First-principles data

LAK on r2SCAN geometries predicts that a Ga atom (bonded to 6 O; to 5 O without the defect; 2.48 Å from the defect) at an O vacancy holding two H (charge +2; as one H on metal and a hydroxyl; the missing O was bonded to 2 In and 2 Ga; nearest metals Ga at 1.9 Å, Ga at 2.4 Å, In at 2.5 Å, In at 3.0 Å and In at 3.4 Å) in non-crystalline In–Ga–Zn oxide with [In]:[Ga]:[Zn] = 2:3:1 (remark: such values missed their lab check; a learned potential made the glass) has a quadrupole interaction constant C_Q of the ⁷¹Ga nucleus of -10.2 MHz. HSE06 on r2SCAN geometries predicts that a Ga atom (bonded to 4 O; 3.76 Å from the defect) at interstitial H (charge +1; as a hydroxyl; nearest metals Ga at 2.5 Å, Ga at 2.5 Å, Ga at 2.8 Å, Zn at 3.1 Å and Zn at 3.3 Å) in a-Ga-Zn-O (cation ratio Ga:Zn = 5:1) (remark: such values missed their lab check; a learned potential made the glass) has a quadrupole interaction constant C_Q of the ⁷¹Ga nucleus of 9.9 MHz.